Computed values

formula & space group & functional & remark & bulk over shear modulus & longitudinal sound speed [km/s] & transverse sound speed [km/s] & mean sound speed [km/s] & Debye temperature [K] & minimum lattice thermal conductivity [W/(m K)] \\
\hline
MgMn$_{2}$B$_{6}$ & Immm, No. 71 & DFT (r2SCAN) & metallic, and in good metals electrons carry most of the heat & 1.53 & 9.06 & 5.36 & 5.93 & 854 & 2.6 \\
Hf$_{6}$MnSb$_{2}$ & P$\bar{6}$2m, No. 189 & DFT (r2SCAN) & metallic, and in good metals electrons carry most of the heat & 1.85 & 4.13 & 2.31 & 2.58 & 278 & 0.64 \\
La$_{2}$YAlN & P4/mmm, No. 123 & r²SCAN+rVV10 & metallic, and in good metals electrons carry most of the heat & 1.52 & 5.15 & 3.05 & 3.38 & 345 & 0.74 \\
delta-Pd2Al3 & P-3m1 & DFT (r2SCAN) & metallic, and in good metals electrons carry most of the heat & 1.91 & 6.26 & 3.47 & 3.87 & 458 & 1.2 \\
ScTaCr$_{4}$ & F$\bar{4}$3m, No. 216 & DFT (r2SCAN) & metallic, and in good metals electrons carry most of the heat & 2.68 & 6.05 & 3.02 & 3.39 & 418 & 1.2 \\
Cu6ZnFe2Sn3S12 & I-4 & DFT (r2SCAN) & - & 2.52 & 5.06 & 2.58 & 2.89 & 318 & 0.78 \\
Sc$_{2}$AgIn & P4/mmm, No. 123 & DFT (r2SCAN) & metallic, and in good metals electrons carry most of the heat & 2.28 & 4.57 & 2.41 & 2.69 & 289 & 0.68 \\
PrTe2Se & Cmcm & r²SCAN+rVV10 & metallic, and in good metals electrons carry most of the heat & 1.82 & 3.51 & 1.97 & 2.20 & 212 & 0.44 \\